First-principles data

CCSD(T)//ωB97X-D3(BJ) run on gas-phase dissociative ionization e⁻ + TiMeF3 → TiF3 + CH3⁺ + 2 e⁻ (remark: not checked against measurements) finished: thermochemical threshold energy at 0 K = 12.32 eV
RPBE run on bcc Ta, Co_{Ta} (remark: the same calculation in PBEsol missed its lab check) finished: isotropic principal value of the elastic dipole (positive if it expands the crystal) = -9.3 eV
HSE06 (partly with r2SCAN force constants) + T-matrix and Boltzmann transport run on bixbyite In2O3, Fe_{In}, S6-symmetric In site, neutral, 5 unpaired electrons, 1e20 defects/cm³ (remark: the same calculation in r2SCAN missed its lab check; leaves out scattering by the defect's spin or reorientation) finished: lattice thermal conductivity at 300 K (with only the defect's mass change) = 12.5 W/(m K), lattice thermal conductivity at 300 K (with only the defect's force-constant change) = 12.6 W/(m K)
r2SCAN molecular dynamics run on Ge [Fd-3m, no. 227], Ge primary knock-on atom (PKA), bonded to 4 Ge, 144-atom cell at 0 K, kicked along [-1 -0.48 0.9], 16° from pointing at a bonded neighbour, on a line that passes 0.7 Å from the Ge atom 2.4 Å ahead finished: farthest excursion of the struck atom (after a recoil of 6.91 eV) = 0.88 Å, farthest excursion of the struck atom (after a recoil of 8.29 eV) = 0.96 Å, farthest excursion of the struck atom (after a recoil of 9.95 eV) = 1.16 Å, farthest excursion of the struck atom (after a recoil of 11.9 eV) = 1.53 Å, farthest excursion of the struck atom (after a recoil of 13.1 eV) = 2.19 Å, farthest excursion of the struck atom (after a recoil of 14.3 eV) = 2.07 Å
harmonic transition-state theory on optB88-vdW//rev-vdW-DF2 run on splitting of surface-bound MoO(OH)N into surface-bound MoO2N and one hydrogen adatom on the (001) face of beta-Mo2N terminated by molybdenum and nitrogen (remark: the same calculation in rev-vdW-DF2 missed its lab check on barriers) finished: log10 of the forward rate constant in s⁻¹ (200 °C) = 0.5, log10 of the forward rate constant in s⁻¹ (300 °C) = 2.5, log10 of the forward rate constant in s⁻¹ (400 °C) = 3.9, log10 of the backward rate constant in s⁻¹ (300 °C, per site at unit coverages) = -1.2
r2SCAN ΔSCF on r2SCAN+rVV10 geometries run on Ir(111), with a quarter layer of O in fcc hollows (2×2), N atom (bonded to N, and to Ir of the surface) of intact adsorbed N2, coverage 0.98 per nm² (remark: not checked against measurements) finished: core-level N 1s binding-energy shift (relative to N bonded to N in gaseous N2, after adding the adsorbate-free surface's work function) = -3.56 eV, initial-state part of the N 1s shift (relative to N bonded to N in gaseous N2, after adding the adsorbate-free surface's work function) = 1.74 eV, final-state (screening) part of the N 1s shift (relative to N bonded to N in gaseous N2, after adding the adsorbate-free surface's work function) = -5.30 eV
r2SCAN+rVV10 run on a-As2Se3, reaction As-Se + H2O → As-OH + H-Se of one molecule with one As-Se bond, at one 2.5 Å bond picked as typical, with the attacked As bonded to 3 Se, and the leaving Se to 2 As at an angle of 88° to the bond (remark: a learned potential made the glass) finished: zero-point correction to the energy of the molecule beside the bond before it reacts (relative to the free gas and the empty glass) = 0.06 eV
PW6B95-D3(BJ)//ωB97X-D3(BJ) run on gas-phase reaction of RhCl(CO) with H2O giving the oxidative-addition product RhH(OH)Cl(CO) (remark: the same calculation in ωB97M-V missed its lab check on activation energies) finished: activation enthalpy at 298 K (from separated reactants, triplet path) = 152.0 kJ/mol
GGA-PBEsol run on polar orthorhombic (Pca21) Hf0.5Zr0.5O2 with Ti on 12.5% of the cation sites, (001) film at +2% biaxial strain, one quasi-random Hf14Zr14Ti4O64 cell, single domain, axis 1 the long one and 3 along the polarization as counted from fluorite (remark: not checked against measurements) finished: elastic constant C11 = 129 GPa, elastic constant C22 = 324 GPa, elastic constant C33 = 327 GPa, elastic constant C23 = 92 GPa, elastic constant C13 = 28 GPa, elastic constant C12 = 21 GPa
LDA on r2SCAN geometries run on GaP [F-43m], slip by 1/2[1-10] on (111), in the glide set (remark: not checked against measurements) finished: unstable stacking fault energy (also relaxed sideways) = 1479 mJ/m²
scalar-relativistic r2SCAN run on an isolated pair of neutral S and Pt atoms, lowest electronic state found, positive if the Pt end is positive finished: dipole moment (1.3 Å apart) = 0.83 D, dipole moment (1.4 Å apart) = 1.00 D, dipole moment (1.5 Å apart) = 1.08 D, dipole moment (1.6 Å apart) = 1.14 D, dipole moment (1.8 Å apart) = 1.26 D, dipole moment (2 Å apart) = 1.45 D
r2SCAN + T-matrix and Boltzmann transport run on zinc-blende GeSi [F-43m], interstitial N, ordered model, charge -1, no free-carrier scattering, 1e20 defects/cm³ (remark: this method missed its lab check on dopants that give free carriers; the real, disordered material conducts heat much less well) finished: mean phonon-defect scattering rate (0.5 THz) = 0.019 ns⁻¹, mean phonon-defect scattering rate (1 THz) = 0.36 ns⁻¹, mean phonon-defect scattering rate (1.5 THz) = 2.7 ns⁻¹, mean phonon-defect scattering rate (2 THz) = 23 ns⁻¹, mean phonon-defect scattering rate (3 THz) = 74 ns⁻¹, mean phonon-defect scattering rate (4 THz) = 55 ns⁻¹
HSE06 on r2SCAN geometries run on amorphous In-Zn mixed oxide with a molar In-to-Zn ratio of 1:3, O atom (bonded to 2 In and 2 Zn at 2.01 to 2.15 Å), defect-free, quenched sample 4 (remark: such values missed their lab check; a learned potential made the glass) finished: quadrupole coupling C_Q of ¹⁷O = -1.65 MHz
HSE06 on r2SCAN+rVV10 geometries run on zinc blende Al0.75Sc0.25N doped with Si on 12.5% of cation sites, charge-compensated by cation vacancies on 4.17% of cation sites, stress-free, one quasi-random Al28Sc12Si6N48 cell (remark: this method missed its lab check) finished: calculated band gap (counting any defect levels) = 2.82 eV
DLPNO-CCSD(T)/CBS//B3LYP-D4 plus ωB97M-V/SMD solvation run on the aqueous cleavage of the Si-O bond of Si(OSiH3)(OH)2-OSiH3 (a cluster model of SiO2) by HF with H3O⁺, 3 further explicit waters, etchant at 1 mol/L, its parts already together, associative path (remark: this method missed its lab check) finished: Gibbs energy barrier at 25 °C (largest rise from the reactants or any minimum reached first) = 78.1 kJ/mol, log10 of the Eyring rate per bond in s⁻¹ (25 °C, 1 mol/L of preassociated etchant) = -0.9
r²SCAN run on Au [Fm-3m, no. 225], in shear on (111) along [11-2], other stresses relaxed finished: volume change (at 1.4% shear strain) = 0.0 %, volume change (at 3.5% shear strain) = 0.0 %, volume change (at 7% shear strain) = 0.1 %, volume change (at 8.8% shear strain) = 0.1 %, volume change (at 10.5% shear strain) = 0.2 %, volume change (at 14% shear strain) = 0.3 %
a collision-limit estimate on r2SCAN-D4//PBE0-D3(BJ) run on gas-phase reaction Hf(CH2tBu)Cl3 → HfCl3 + CH2tBu (remark: not checked against measurements) finished: log10 of an upper bound on the high-pressure rate constant in s⁻¹ (200 °C) = -12.3, log10 of an upper bound on the high-pressure rate constant in s⁻¹ (300 °C) = -6.7, log10 of an upper bound on the high-pressure rate constant in s⁻¹ (400 °C) = -2.8
LAK on r2SCAN geometries run on InGaZnO4 (amorphous, low density, 5.53 g/cm³), In atom (bonded to 5 O; 3.98 Å from the defect) at an O vacancy (charge 0; the missing O was bonded to 1 In, 1 Ga and 1 Zn; nearest metals Zn at 1.4 Å, Ga at 1.7 Å, In at 1.9 Å, Zn at 2.8 Å and Zn at 3.4 Å) (remark: such values missed their lab check, which had only other elements; a learned potential made the glass) finished: quadrupole coupling C_Q of ¹¹⁵In = -251 MHz
harmonic transition-state theory on RPBE//rev-vdW-DF2 run on CH2C(O)CHC(CH2)O* dissociation to CH2C(O)CHC(CH)O* + H* on CO/Rh(111) with 6.0 CO species/nm², 1.01 nm² cell finished: log10 of the forward rate constant in s⁻¹ (200 °C) = 1.7, log10 of the forward rate constant in s⁻¹ (300 °C) = 3.7, log10 of the forward rate constant in s⁻¹ (400 °C) = 5.1, log10 of the backward rate constant in s⁻¹ (300 °C, per site at unit coverages) = 3.7
rev-vdW-DF2//r2SCAN+rVV10 run on F-terminated Si(100)-(2×1) (one F per dimer atom), etch step (*Si)2(*SiF)SiF + CF2(g) → (*Si)2SiF-CF2-*SiF (CF2 inserting into the Si-Si dimer bond), 1.18 nm² cell (remark: not checked against measurements) finished: adsorption energy before reaction (negative if bound) = -0.28 eV, reaction energy (from the separated reactants to the product) = -2.50 eV
r2SCAN-D4//ωB97X-D3(BJ) run on gas-phase dissociative ionization e⁻ + ZnH(NEtMe) → Zn(NEtMe)⁺ + H + 2 e⁻ (remark: not checked against measurements) finished: thermochemical threshold energy at 0 K = 10.49 eV
r²SCAN run on amorphous In-Ga mixed oxide with a molar In-to-Ga ratio of 3:1, In atom (neighbours O at 2.09, 2.14, 2.14, 2.18, 2.19 and 2.47 Å; nearest metal In at 3.24 Å; 4.74 Å from the defect) at an O vacancy holding one H (charge 0; as H on metal; the missing O was bonded to 2 In and 1 Ga; nearest metals In at 2.0 Å, In at 2.1 Å, In at 3.4 Å, In at 3.5 Å and In at 3.7 Å) (remark: a learned potential made the glass; this form is never the stable one in HSE06) finished: net s spin on the atom (in its PAW sphere) = 0.002 electrons, net p spin on the atom (in its PAW sphere) = 0.001 electrons, net d spin on the atom (in its PAW sphere) = 0.002 electrons
r2SCAN + spin-orbit coupling + Boltzmann transport with a constant mean free path run on B2 Nb3 Ru5 [P4/mbm, no. 127], r2SCAN structure (remark: the same calculation in r2SCAN missed its lab check; so anisotropic that a polycrystal's value can lie far from the mean) finished: ordinary weak-field Hall coefficient at 295 K (negative if electron-like) (field along a) = 5.92 ×10⁻¹⁰ m³/C, ordinary weak-field Hall coefficient at 295 K (negative if electron-like) (field along c) = 74.0 ×10⁻¹⁰ m³/C, ordinary weak-field Hall coefficient at 295 K (negative if electron-like) (averaged over directions) = 28.6 ×10⁻¹⁰ m³/C
r2SCAN+rVV10 run on clean (0001) facet of Ru, reaction HfCl4 → HfCl3* + Cl* at a full inhibitor layer of trimethylamine (bound by NMe3 → C3H8N* + ½ H2; 3.2 per nm²), less one molecule per cell,, 1.57 nm² cell finished: Bader charge of the reacting Hf atom at the transition state = 2.06 e, Bader charge of the reacting Cl atom at the transition state = -0.59 e